First-principles data

PBEsol ΔSCF on r2SCAN+rVV10 geometries run on bare Mo(110), C atom (bonded to 3 H and N; one of 6 alike) of intact adsorbed HfCp(NMe2)3, coverage 0.89 per nm² (remark: not checked against measurements) finished: core-level C 1s binding-energy shift (relative to C bonded to 3 H and N in gaseous HfCp(NMe2)3, after adding the adsorbate-free surface's work function) = -0.30 eV
r2SCAN ΔSCF on r2SCAN+rVV10 geometries run on bare (110)-oriented tungsten surface, C atom (in C2H5; bonded to 2 H and C, and to 3 W of the surface) of reacted ZnEt2 (split into C2H5Zn (on W) and C2H5 (on W)), coverage 0.88 × 10¹⁴ cm⁻² (remark: not checked against measurements; other products may be lower) finished: core-level C 1s binding-energy shift (relative to C bonded to 2 H, C and Zn in gaseous ZnEt2, after adding the adsorbate-free surface's work function) = 0.27 eV, initial-state part of the C 1s shift (relative to C bonded to 2 H, C and Zn in gaseous ZnEt2, after adding the adsorbate-free surface's work function) = 3.13 eV, final-state (screening) part of the C 1s shift (relative to C bonded to 2 H, C and Zn in gaseous ZnEt2, after adding the adsorbate-free surface's work function) = -2.86 eV
PBEsol ΔSCF on r2SCAN+rVV10 geometries run on bare (110) face of RuAl, C atom (bonded to 3 H and C) of intact adsorbed BuSH, coverage 1.00 × 10¹⁴ cm⁻² (remark: not checked against measurements; at best metastable, as a reacted form is lower) finished: core-level C 1s binding-energy shift (relative to C bonded to 3 H and C in gaseous BuSH, after adding the adsorbate-free surface's work function) = -1.40 eV
PBEsol ΔSCF on r2SCAN+rVV10 geometries run on clean (0001)-oriented α-Al₂O₃ surface, C atom (bonded to 3 H and C; C-C 1.48 Å) of intact adsorbed acetylacetone (enol), coverage 0.73 × 10¹⁴ cm⁻² (remark: not checked against measurements; at best metastable, as a reacted form is lower) finished: core-level C 1s binding-energy shift (relative to C bonded to 3 H and C in gaseous Hacac, 1.50 Å from its heavy neighbour) = -0.29 eV
PBEsol ΔSCF on r2SCAN geometries run on low quartz (silica), Zr incorporated on the Si sublattice paired with C incorporated on the Si sublattice (ZrSi–CSi), charge 0, atom: C with 4 O at 1.36 to 1.41 Å, part of the defect (remark: such values missed their lab check) finished: core-level C 1s binding-energy shift (relative to C on Si's site at charge 0) = -0.55 eV
HSE06 ΔSCF on r2SCAN+rVV10 geometries run on Si(100)-(2×1), with one OH and one H on each dimer, and every OH on the same side of the row, C atom (in C6H16HfN2; bonded to 3 H and N; one of 2 alike) of the adsorbed product of the step O-H* + O-Hf(NEtMe)3* → (O)2Hf(NEtMe)2* + HNEtMe (earlier: Hf(NEtMe)4 binds at O-H and loses NEtMe as HNEtMe), coverage 0.85 per nm² (remark: not checked against measurements; the product may have lower forms) finished: core-level C 1s binding-energy shift (relative to C bonded to 3 H and N in gaseous Hf(NEtMe)4) = -0.41 eV
RPBE ΔSCF on r2SCAN+rVV10 geometries run on bare (0001)-oriented ruthenium surface, C atom (in C8H20N2Si; bonded to N and 3 C; C-N 1.51 Å, C-C 1.52 to 1.53 Å) of reacted SiH2(NHtBu)2 (split into C8H21N2Si (on Ru) and H (on Ru)), coverage 0.63 × 10¹⁴ cm⁻² (remark: not checked against measurements; other products may be lower) finished: core-level C 1s binding-energy shift (relative to C bonded to N and 3 C in gaseous SiH2(NHtBu)2, after adding the adsorbate-free surface's work function) = -0.46 eV
HSE06 ΔSCF on r2SCAN+rVV10 geometries run on hydroxylated monoclinic HfO₂(1̄11) surface (2.3 terminal OH/nm², 2.3 bridging OH/nm²), C atom (bonded to 2 O and C) of intact adsorbed EtCOOH, coverage 0.76 × 10¹⁴ cm⁻² (remark: not checked against measurements; at best metastable, as a reacted form is lower; less sure, as electrons probably drifted into a level that the hole pulls down) finished: core-level C 1s binding-energy shift (relative to C bonded to 2 O and C in gaseous EtCOOH) = -0.68 eV